Calculated properties

| crystal | case | method | remark | result |
|---|---|---|---|---|
| amorphous Al$_{2}$O$_{3}$ film surface with an areal OH density of 7.2/nm² | reaction Mo(CO)6 → Mo(CO)5* + CO at a full inhibitor layer of 1,3-dimethylimidazol-2-ylidene (bound by IMe → IMe*; 0.9 per nm²), 1.11 nm² periodic slab model | r2SCAN+rVV10 | one patch of a glass that a learned potential made; the slab has a lower form | QTAIM charge of the reacting O atom at the transition state -1.35 e; QTAIM charge of the reacting Mo atom at the transition state 1.47 e; QTAIM charge of the reacting C atom at the transition state 1.14 e |
| methylated a-SiO$_{2}$ (SiOCH model) with 2.8 Si-CH$_{3}$ and 1.4 OH per nm² | reaction imidazole → N2C3H3* + H* (by N-H scission, opening one of the surface's Si-O bonds), 1.45 nm² periodic slab model | r2SCAN+rVV10 | one patch of a glass that a learned potential made; the slab may have a lower form | QTAIM charge of the reacting O atom at the transition state -1.57 e; QTAIM charge of the reacting Si atom at the transition state 3.31 e; QTAIM charge of the reacting N atom at the transition state -1.40 e; QTAIM charge of the reacting H atom at the transition state 0.62 e |
| amorphous HfO$_{2}$ film surface with an areal OH density of 6.7/nm² | reaction O-H* + TiCl4 → O-TiCl3* + HCl, 1.19 nm² periodic slab model | r2SCAN+rVV10 | one patch of a glass that a learned potential made | QTAIM charge of the reacting O atom at the transition state -1.20 e; QTAIM charge of the reacting H atom at the transition state 0.55 e; QTAIM charge of the reacting Ti atom at the transition state 2.20 e; QTAIM charge of the reacting Cl atom at the transition state -0.67 e |